Simulation summary

At the r2SCAN on HSE06 geometries level, ruthenium incorporated on the zirconium sublattice (RuZr) in monoclinic zirconium oxide (charge +2, spin 1, about C1 symmetry, nucleus: Ru with 7 O at 1.84 to 2.15 Å, part of the defect and with the most spin) (remark: transition-metal guests' couplings missed their lab check; the ground state is unsure; the orbital term is left out, and may be large) shows an isotropic ¹⁰¹Ru hyperfine coupling a of 57.1 MHz and an axial ¹⁰¹Ru hyperfine coupling b (A∥ = a + 2b) of -7.96 MHz.

According to HSE06 ΔSCF on r2SCAN+rVV10 geometries, a C atom (in a molecule with no bond to the surface; bonded to 2 H, N and C) of intact adsorbed BuNH2 on (101) face of alpha-cristobalite SiO2 with 2.4 O-bound trimethylsilyl groups and 2.4 OH groups per square nanometre (coverage 0.61 per nm²) (remark: its lab check passed, but had no case like this; one of several forms of this termination) has a core-level C 1s binding energy (from the vacuum level of the adsorbate-free surface, calibrated to one measured line) of 290.55 eV.

According to r2SCAN + one-dimensional multiphonon theory with HSE06 coupling, Sn on Hf's site next to interstitial H in monoclinic HfO2 in P21/c (net spin 0 μB at charge -1 and 1 μB at charge -2, in a metastable form at charge -1) (remark: one charge is never the lowest (negative U); the pair isn't bound at some charges; from an extrapolated curve; such values missed their lab check badly, and real capture can be far faster) has a direct multiphonon capture cross-section at 300 K (electron capture at charge -1) of 1.8e-17 cm².

According to LAK on r2SCAN geometries, SiGe (F-43m) with Tl on 1.56% of the Si sites (3.7×10²⁰ cm⁻³) (ordered alloy, periodic array of neutral dopants, at the undoped r2SCAN lattice, no spin-orbit coupling) (remark: not checked against measurements) has a spectral weight kept by the unfolded band (at the Fermi surface) of 63 %, a share of the band on Tl (at the Fermi surface) of 8.8 % and a share of the band on the replaced atom before doping (at the Fermi surface) of 0.6 %.

At the PBEsol at r2SCAN's lattice level, silicon incorporated on the aluminum sublattice neighboring germanium incorporated on the aluminum sublattice (SiAl–GeAl) in α-aluminium oxide (charge -2, C3 symmetry) shows a mean distance from Si to 3 O neighbours (for the defect's Si) of 1.641 Å.

At the HSE06 hybrid DFT level, a zinc vacancy neighboring tungsten incorporated on the indium sublattice (VZn–WIn) in indium gallium zinc oxide (InGaZnO4) in P2/m (Ga and Zn ordered in rows, charge 0, spin 1/2, on the In site with 6 O at a mean 2.19 Å, about C1 symmetry, nucleus: In with 6 O at 2.15 to 2.22 Å, 3.32 Å from the atom with the most spin) (remark: sensitive to the k-mesh; rough, as it's sensitive to the k-mesh; the isotropic part lacks core polarization) shows an isotropic ¹¹⁵In hyperfine coupling a of 193 MHz and an axial ¹¹⁵In hyperfine coupling b (A∥ = a + 2b) of 2.72 MHz.

At the r2SCAN meta-GGA level, cleavage along the (100) plane of titanium trialuminide (TiAl3) in I4/mmm (D022 structure, cut between atomic planes 1.91 Å apart, with Ti and Al outermost on both sides) shows a density of broken bonds of 48.9 per nm² and a longitudinal elastic stiffness along the plane's normal of 211 GPa.

At the HSE06 hybrid DFT level, Ti on Hf's site next to Y on Zr's site in HfZrO4 in Pc (polar orthorhombic phase, Hf and Zr in alternate (001) planes, charge 0, spin 1/2, about C1 symmetry, nucleus: Hf with 7 O at 2.09 to 2.25 Å, 2.11 Å from the atom with the most spin) (remark: hardly checked against measurements for such a metal; a lower, rearranged state exists; the isotropic part lacks core polarization) shows a principal ¹⁷⁷Hf hyperfine value (smallest in size) of -13.5 MHz, a principal ¹⁷⁷Hf hyperfine value (middle in size) of -13.8 MHz and a principal ¹⁷⁷Hf hyperfine value (largest in size) of -14.8 MHz.

According to rev-vdW-DF2, an ordered monolayer of the carboxylic acid C7H5F9O2 (R-COOH → RCOO* + ½ H2, R = 1H,1H,2H,2H-perfluorohexyl) on clean Mo(110) single-crystal surface (remark: this kind of calculation missed its lab check; at one density or more, a carboxylate has bent over, and binds through its carbon too) has a packing density with the lowest energy per molecule (out of 2.38, 2.86 and 3.58) of 2.38 molecules/nm².

According to PBEsol on HSE06 geometries, a Si dangling bond (backed by three O) with added Cl (charge 0; 5.7 Å into the amorphous SiO2 from the interface; nearest its centre are Cl at 1.0 Å, Si at 1.0 Å and O at 2.1 Å) in a stack of nitrided SiO2/Si(001) (remark: atoms' shifts narrowly missed their lab check; one small model of the interface) has an initial-state Si 2p binding-energy shift caused by the defect (one atom 1.0 Å from the defect's centre) of 0.83 eV, an initial-state O 1s binding-energy shift caused by the defect (one atom 2.1 Å from the defect's centre, the lower in value of 2 sorts there) of 0.23 eV, an initial-state O 1s binding-energy shift caused by the defect (mean over 2 atoms 2.1 Å from the defect's centre, the higher in value of 2 sorts there) of 0.30 eV, an initial-state Si 2p binding-energy shift caused by the defect (one atom 3.0 Å from the defect's centre) of 0.10 eV, an initial-state O 1s binding-energy shift caused by the defect (one atom 3.2 Å from the defect's centre) of 0.05 eV and an initial-state Si 2p binding-energy shift caused by the defect (mean over 2 atoms 3.3 Å from the defect's centre) of 0.16 eV.

According to transition-state theory on RPBE with PBEsol's prefactor, one adsorbed H atom on an Ir(110) substrate (remark: the same calculation in r2SCAN+rVV10 missed its lab check on barriers) has a rate per path of hopping in the second easiest direction (25 °C) of 1.8e+07 s⁻¹, a rate per path of hopping in the second easiest direction (100 °C) of 2.8e+08 s⁻¹, a rate per path of hopping in the second easiest direction (250 °C) of 6.9e+09 s⁻¹ and a rate per path of hopping in the second easiest direction (400 °C) of 4.3e+10 s⁻¹.

At the HSE06 on r2SCAN geometries (VASP) level, Cu interstitial at the (111) coherent twin boundary in boron monoarsenide (BAs) in F-43m (a rotation twin, charge +1, relative to its lowest site in the bulk on the polar fault's lower-energy side) (remark: not checked against measurements; uncertain by about 0.005 eV from the potential step across the fault) shows a site energy (2.5 Å from the fault's middle towards the cation face, beside 4 B) of 0.010 eV and a site energy (3.1 Å from the fault's middle towards the anion face, beside 4 B) of -0.007 eV.

At the HSE06 (relaxed in HSE06) level, one extra water molecule, undissociated or as two hydroxyl groups, in amorphous In-Zn oxide with In:Zn = 2:1 (Fermi level at the conduction band minimum, against water vapour) (remark: a learned potential made the glass; not checked against measurements, and a related check on crystals missed; without dispersion) shows a standard deviation over sites beside voids of the formation energy (charge 0, as two hydroxyls) of 0.52 eV and a standard deviation over sites beside voids of the formation energy (charge 0, as a whole molecule) of 0.31 eV.

According to harmonic transition-state theory on optB88-vdW//rev-vdW-DF2, the reaction Al(C2H5)(MeCp)* → Al(MeCp)* + C2H5* on Al-terminated D023-ZrAl3(110) (remark: the same calculation in rev-vdW-DF2 missed its lab check on barriers) has a log10 of the forward rate constant in s⁻¹ (200 °C) of 11.3, a log10 of the forward rate constant in s⁻¹ (300 °C) of 11.6, a log10 of the forward rate constant in s⁻¹ (400 °C) of 11.7 and a log10 of the backward rate constant in s⁻¹ (300 °C, per site at unit coverages) of 10.3.

According to r2SCAN+rVV10//rev-vdW-DF2, the reaction Mo((CH3)3CN)2(N(CH3)2)* → Mo((CH3)3CN)(N(CH3)2)* + (CH3)3CN* on Si-terminated Mo5Si3(110) (remark: the same calculation in rev-vdW-DF2 missed its lab check) has an activation barrier from the adsorbed reactant of 0.05 eV.

At the HSE06 hybrid DFT level, technetium incorporated on the germanium sublattice (TcGe) in rutile germanium oxide (in its lowest form at each charge) (remark: the supercell may bias an open shell's anisotropy; not checked against measurements) shows a lowest principal value of the elastic dipole (positive if it expands the crystal) (charge 0) of 6.4 eV, a middle principal value of the elastic dipole (positive if it expands the crystal) (charge 0) of 9.0 eV and a highest principal value of the elastic dipole (positive if it expands the crystal) (charge 0) of 13.5 eV.